Fe3CrV4O16 (P2/m, No. 10) by r2SCAN+U → volume 11.8 Å³ per atom
MgZn3Se4 (I-42m) by strained cells' stresses (r2SCAN+rVV10) → P-wave modulus (AMSET input) 97 GPa
Si2TeSe (Pm, No. 6), wavelength: 633, thickness: 10 by PBEsol, for the best-conducting or the mean polarisation (remark: above a zero of ε1 at 0.20 eV that is too damped to count) → Epl of the lowest plasmon mode (best-conducting or average polarization) 17.12 eV
cubic barium tin oxide by r²SCAN → ΔEf -2.46 eV atom⁻¹
TiV2O4 (Fd-3m) by r2SCAN+rVV10 → modulus of rigidity 62 GPa, tensile modulus 168 GPa
Hf4N3 (C2/m, No. 12) by r²SCAN → current spin polarization P (majority minus minority) 0.00 %, smallest unscreened plasma frequency for any polarisation direction 3.43 eV, free-carrier plasma frequency along the direction where it is highest 4.45 eV, ρλ 15.3 10⁻¹⁶ Ω m², product of bulk resistivity and mean free path along the most favourable axis 12.9 10⁻¹⁶ Ω m², ρ × λ (worst-case axis) 20.8 10⁻¹⁶ Ω m²
BeSiSb2 (I-42d) by HSE06 → calculated energy band gap 0.94 eV
InGa3O6 (Cm) by HSE06 → ΔEf -1.86 eV atom⁻¹